PBEsol ΔSCF on r2SCAN+rVV10 geometries predicts that a surface Mo atom (bonded to H and 10 Mo, and to C of the adsorbate; level with the adsorbate-free surface's top heavy atom; one of 2 alike) beside reacted NiCp2 (split into C10H9Ni (on Mo) and H (on Mo)) on clean Mo(110) surface (0.89 nm⁻² coverage) (remark: its lab check passed, but had no case like this; other products may be lower) has a Mo 3d5/2 BE (vs. EF, one-point calibration to experiment) of 227.70 eV and a Mo 3d5/2 relative binding energy (substrate line set to zero) of -0.20 eV.

r²SCAN predicts that an O atom (neighbours Ga at 1.88 Å (which has 4 O), Zn at 1.97 Å (4 O), In at 2.22 Å (6 O), Ga at 2.26 Å (5 O); 3.1 Å from the defect) at an O vacancy holding two H (charge 0; as two H on metals; the missing O was bonded to 2 Ga and 2 Zn; nearest metals Zn at 1.9 Å, Ga at 2.0 Å, Ga at 2.1 Å, Zn at 2.4 Å and Zn at 3.4 Å) in amorphous In-Ga-Zn oxide (In:Ga:Zn = 1:3:2) (remark: such values missed their lab check; a learned potential made the glass) has a C_Q(¹⁷O) of -3.32 MHz and a quadrupolar asymmetry parameter ηQ of 0.68.

r²SCAN gives an unsupported 0.71-nm-thick nanosheet with (0001) faces, made of WC (tungsten monocarbide) (space group P-6m2) (thickness 5 atomic layers, two W-terminated surfaces, plus an ordered top-side O adlayer, areal density 6.8 at./nm², T = 300 K, I ∥ [1-100]) (remark: not checked against measurements) a ballistic conductance per unit width of 4.00 G₀/nm, a ballistic Landauer conductance per cross-sectional area G/A of 0.436 ×10¹⁵ S/m², a ballistic conductance per unit area normalised by its bulk value of 1.65, a conductivity ratio σ/σ_bulk assuming equal, constant relaxation times of 1.58 and a ballistic conductance ratio G/G_clean (same crystallographic direction) of 0.851.

r2SCAN with HSE06 band edges predicts that a substitutional As impurity at the Zn site in zinc-blende ZnS (remark: the host's gap may be too narrow) has a (+2/+1) defect level above the top of the valence band of 0.33 eV, a (+2/+1) defect level below the bottom of the conduction band of 3.05 eV, a (+1/0) defect level above the top of the valence band of 1.96 eV, a (+1/0) defect level below the bottom of the conduction band of 1.42 eV, a (0/-1) defect level above the top of the valence band of 2.71 eV and a (0/-1) defect level below the bottom of the conduction band of 0.66 eV.